Calculated properties

compound, system, theory, remark, "log10 of the net rate per site in s⁻¹ at 150 °C, ignoring competing reactions", "log10 of the net rate per site in s⁻¹ at 250 °C, ignoring competing reactions", "log10 of the net rate per site in s⁻¹ at 350 °C, ignoring competing reactions", "log10 of the net rate per site in s⁻¹ at 450 °C, ignoring competing reactions"
a-HfO2 (6.7 OH/nm²), "reaction Ru(tmm)(CO)3 → Ru(tmm)(CO)2* + CO (Ru(tmm)(CO)3 = tricarbonyl(trimethylenemethane)ruthenium), 1.19 nm² cell, gas at 10 Pa", transition-state theory on r²SCAN+rVV10, this method missed its lab check on sticking probabilities; one patch of a glass that a learned potential made; with estimated vibrations, -9.6, -7.9, -6.7, -5.8